First-principles data

| compound | space group | system | experimental value | theory | calculated Eg (direct) [eV] |
|---|---|---|---|---|---|
| BiSbSeTe2 | C2/m | sheet, 2 layers | - | PBEsol+D3(BJ) | 0.523 |
| InGaAlSb3 | Cm | (010) surface, 13.3 Å film | - | DFT (PBEsol) | 0.783 |
| CdTe | - | - | band gap = 1.44 eV (298 K) | PW91 | 0.615 |
| rutile TiO2 | P42/mnm | (110) surface, 16.2 Å film | bulk TiO2 (rutile, P42/mnm): smallest direct gap = 3.2 eV | r2SCANh | 2.860 |